DFT results

a-HfO2 with an OH site density of 6.7 sites/nm², trimethylindium adsorbed on a full inhibitor layer of butanethiol (bound by BuSH + OH* → C4H9S* + H2O; 3.3 per nm²), 1.19 nm² supercell, gas pressure 10 Pa by transition-state theory on rev-vdW-DF2//r2SCAN+rVV10 (remark: not checked against measurements; one patch of a glass that a learned potential made; with estimated vibrations) => lg θeq for molecular adsorption at 250 °C, with no reactions considered -7.4
Cu(111) (clean surface), tricarbonyl(1,3-cyclohexadiene)ruthenium adsorbed on a full inhibitor layer of 3-hexyne (bound by hexyne → C6H9* + ½ H2; 2.7 per nm²), less one molecule per cell,, 1.48 nm² supercell, gas pressure 10 Pa by transition-state theory on optB88-vdW//r2SCAN+rVV10 (remark: not checked against measurements; the inhibitors move aside, over an unknown barrier; with estimated vibrations) => lg θeq for molecular adsorption at 250 °C, with no reactions considered -5.4
NH2-terminated α-cristobalite SiO2(101) (4.9 NH2/nm²), tricarbonyl(trimethylenemethane)ruthenium adsorbed, 1.63 nm² supercell, gas pressure 10 Pa by transition-state theory on ωB97M-V//r2SCAN+rVV10 (remark: not checked against measurements; the slab has a lower form; the surface is metastable, as it has a lower form) => lg θeq for molecular adsorption at 250 °C, with no reactions considered -8.1
TiN(111), with a full layer of O in the places of the next N, and H on one O in three, WCl5 adsorbed, 0.93 nm² cell, gas at 10 Pa by transition-state theory on r2SCAN+rVV10 (remark: not checked against measurements; crowded by its periodic images; includes a surface proton's move; the adsorbed molecule is an ion) => lg θeq for molecular adsorption at 250 °C, with no reactions considered -0.1
Ru(0001) (clean surface), tricarbonyl(trimethylenemethane)ruthenium adsorbed on a full inhibitor layer of 1,3-diisopropylimidazol-2-ylidene (bound by IiPr → C9H15N2* + ½ H2; 1.9 per nm²), 1.57 nm² supercell, gas pressure 10 Pa by transition-state theory on optB88-vdW//r2SCAN+rVV10 (remark: not checked against measurements; with estimated vibrations) => lg θeq for molecular adsorption at 250 °C, with no reactions considered -8.8
(0001) surface of wurtzite CoO bearing 5.7 bridging OH groups per square nanometre, representing cobalt native oxide, tetrakis(dimethylamido)hafnium adsorbed on a full inhibitor layer of ethanol (bound by EtOH + OH* → C2H5O* + H2O; 5.7 per nm²), less one molecule per cell,, 1.40 nm² supercell, gas pressure 10 Pa by transition-state theory on optB88-vdW//r2SCAN+rVV10 (remark: not checked against measurements; this method nearly closes the oxide's gap; with estimated vibrations) => lg θeq for molecular adsorption at 250 °C, with no reactions considered -7.9
a-Al2O3 at 7.2 OH nm⁻² with surface-bound O-Ru(C6H6)(chd·H)* from the Ru(C6H6)(chd) + O-H* step that moves H onto chd, H2 adsorbed, 1.11 nm² supercell, gas pressure 10 Pa by transition-state theory on ωB97M-V//r2SCAN+rVV10 (remark: not checked against measurements; one patch of a glass that a learned potential made; the slab has a lower form) => lg θeq for molecular adsorption at 250 °C, with no reactions considered -7.5
W(110) (clean surface), tetraisopropoxohafnium adsorbed on a full inhibitor layer of aniline (bound by aniline → C6H6N* + ½ H2; 2.7 per nm²), 1.48 nm² supercell, gas pressure 10 Pa by transition-state theory on r2SCAN+rVV10 (remark: not checked against measurements; with estimated vibrations) => lg θeq for molecular adsorption at 250 °C, with no reactions considered -3.6
Si(100)-(2×1), with one H on each dimer atom, carrying the product of Si-H* + Ru(C6H6)(chd) → Si-Ru(C6H6)(chd·H)*, H2 adsorbed, 1.18 nm² supercell, gas pressure 10 Pa by transition-state theory on optB88-vdW//r2SCAN+rVV10 (remark: not checked against measurements) => lg θeq for molecular adsorption at 250 °C, with no reactions considered -7.0
β-Si3N4(0001) with 6.0 OH and 6.0 NH per nm², carrying the product of O-H* + RuCp2 → O-Ru(C5H5)* + CpH, H2 adsorbed, 1.50 nm² supercell, gas pressure 10 Pa by transition-state theory on ωB97M-V//r2SCAN+rVV10 (remark: not checked against measurements; the slab has a lower form) => lg θeq for molecular adsorption at 250 °C, with no reactions considered -5.6
disordered RuO2 layer on Ru(0001), with 3.8 OH per nm² (a model of ruthenium's native oxide), bis(ethylcyclopentadienyl)ruthenium adsorbed on a full inhibitor layer of butanethiol (bound by BuSH + OH* → C4H9S* + H2O; 3.8 per nm²), 1.57 nm² supercell, gas pressure 10 Pa by transition-state theory on r2SCAN+rVV10 (remark: not checked against measurements; one patch of a glass that a learned potential made; with estimated vibrations) => lg θeq for molecular adsorption at 250 °C, with no reactions considered -8.2
OH-terminated a-MoO3 (4.1 OH/nm²) as a model for molybdenum native oxide, MoCl5 adsorbed on a full inhibitor layer of bis(dimethylamino)dimethylsilane (bound by SiMe2(NMe2)2 + H* → SiC4H12N* + C2H7N; 2.0 per nm²), less one molecule per cell,, 1.46 nm² supercell, gas pressure 10 Pa by transition-state theory on optB88-vdW//r2SCAN+rVV10 (remark: not checked against measurements; it binds more strongly between the inhibitors; one patch of a glass that a learned potential made; rates may be too high at low temperature; with estimated vibrations) => lg θeq for molecular adsorption at 400 °C, with no reactions considered -2.4